## orthorhombic ordered PdSi0.5Ge0.5 [Pmc21, no. 26], Al_{Si}, 1 in 8
DFT (PBEsol) results
electronic density of states near the Fermi level (within about 0.4 eV): 0.263 states/eV per atom

## SnSiGe2 [P3m1], As substituting for Ge (next to 1 Ge and 3 Sn), under +2% of biaxial strain in the (0001) plane, 12.5% As
DFT-LDA results
electronic density of states near the Fermi level (within about 0.4 eV): 0.222 states/eV per atom

## hexagonal ordered Ta0.25Nb0.75N [P-6m2, no. 187], Hf_{Nb} (site 2 of 2), 1 in 12
DFT-LDA results
remark: doubtful
electronic density of states near the Fermi level (within about 0.4 eV): 0.181 states/eV per atom

## fluorite-type platinum dialuminide, Va_{Al}^{×}, 48-atom cell
DFT (PBEsol) results
electronic density of states near the Fermi level (within about 0.4 eV): 0.382 states/eV per atom

## trigonal Ga2Al2N3P [P3m1, no. 156], S_{P}, 1 in 4
DFT (PBEsol) results
electronic density of states near the Fermi level (within about 0.4 eV): 0.086 states/eV per atom

## tetragonal WSi2 [I4/mmm], V substituting for W, 11.1% V
MS2 results
electronic density of states near the Fermi level (within about 0.4 eV): 0.175 states/eV per atom

## monoclinic ZrAl3 (zirconium trialuminide) [C2/m, no. 12]
DFT (PBE) results
electronic density of states near the Fermi level (within about 0.4 eV): 0.268 states/eV per atom

## trigonal PtSSe [P-3m1, no. 164], Pt_{i}^{×}, 24-atom cell
PBE+D3(BJ) results
electronic density of states near the Fermi level (within about 0.4 eV): 0.320 states/eV per atom

## trigonal SnPtSe4 [P-3m1, no. 164], Va_{Se}^{×} (next to 3 Sn), 24-atom cell
rev-vdW-DF2 results
electronic density of states near the Fermi level (within about 0.4 eV): 0.151 states/eV per atom

## tetragonal Hf5TiN6 [P4/mmm, no. 123]
DFT-LDA results
electronic density of states near the Fermi level (within about 0.4 eV): 0.323 states/eV per atom

## α-SnO [P4/nmm], Sb substituting for Sn, under +0.5% of biaxial strain in the (001) plane, 6.25% Sb
PBE+D3(BJ) results
electronic density of states near the Fermi level (within about 0.4 eV): 0.068 states/eV per atom

## hP12-WB2 [P63/mmc]
PBEsol+SOC results
electronic density of states near the Fermi level (within about 0.4 eV): 0.276 states/eV per atom

## monoclinic Ag3Cu3AlSn [Pm, no. 6]
r2SCAN meta-GGA results
electronic density of states near the Fermi level (within about 0.4 eV): 0.269 states/eV per atom

## cubic ScHfFe4 [F-43m, no. 216], Va_{Sc}^{×}, 24-atom cell
DFT (PBEsol) results
electronic density of states near the Fermi level (within about 0.4 eV): 0.934 states/eV per atom
spin polarization ratio near the Fermi energy: -2.46 %
cell spin magnetic moment: 21.36 μ_B
highest spin magnetic moment among all atomic sites: 1.691 μ_B

## trigonal NbWSe3Te [P3m1, no. 156]
rVV10 results
remark: doubtful: the average over energy may be far from the value at the Fermi level itself, and can even change the other way
electronic density of states near the Fermi level (within about 0.4 eV): 0.471 states/eV per atom

## trigonal ordered Hf0.5Zr0.5N [P-3m1, no. 164]
DFT (PBEsol) results
electronic density of states near the Fermi level (within about 0.4 eV): 0.308 states/eV per atom